First-principles data

Ta3VC4 in P2_1/m, monoclinic, +2% biaxial strain in the (001) plane; PBEsol; density of states within about 0.4 eV of the Fermi energy 0.397 states/eV per atom; E_strained − E_unstrained 16.09 meV per atom; average in-plane stress (tensile positive) 11.98 GPa
Mg3ZnO4 in R-3m, rhombohedral, +1% uniaxial strain along [0001]; PBE (remark: doubtful); longitudinal stress in uniaxial tension (+) or compression (−) 3.253 GPa
NaAg3I4 in P-43m, cubic; PBEsol; length of lattice vector a 6.601 angstrom; volumetric mass density 4.932 g/cm³; mean NN distance 2.836 angstrom; minimum distance from Na to its nearest neighbors 3.011 angstrom; longest center-to-vertex distance in the Na coordination polyhedron 3.011 angstrom
Al4PAs2Sb in Pmm2, orthorhombic, -0.5% uniaxial strain along [001]; HSE06@PBE; calculated bandgap energy 1.59 eV